Computed values

Q: What does DFT-r2SCAN give for hexagonal RhNaH<sub>3</sub> in P6<sub>3</sub>/mmc?
A: The net spin moment is 0.0 μ_B/atom.

Q: What does DFT-r2SCAN give for orthorhombic AgTbTe<sub>2</sub> in P2<sub>1</sub>2<sub>1</sub>2<sub>1</sub> (remark: 4f moments left out)?
A: The net spin moment is 0.0 μ_B/atom.

Q: What does DFT-r2SCAN give for AgBe3ScS5 in P3m1?
A: The net spin moment is 0.0 μ_B/atom.

Q: What does r²SCAN+rVV10 give for hexagonal CrCa<sub>3</sub>N<sub>3</sub> in P6<sub>3</sub>/m?
A: The net spin moment is 0.0 μ_B/atom.

Task: estimate the r²SCAN+rVV10 result for β-In<sub>2</sub>Se<sub>3</sub>.
Answer: net spin moment 0.0 μ_B/atom

Task: estimate the DFT-r2SCAN result for orthorhombic DyCsSiS<sub>4</sub> in P2<sub>1</sub>2<sub>1</sub>2<sub>1</sub> (remark: 4f moments left out).
Answer: net spin moment 0.0 μ_B/atom

Q: What does DFT-r2SCAN give for rhombohedral YF<sub>3</sub> in R-3c?
A: The net spin moment is 0.0 μ_B/atom.

Q: What does r²SCAN+D4 give for tetragonal MoTiS in P4/nmm?
A: The net spin moment is 0.0 μ_B/atom.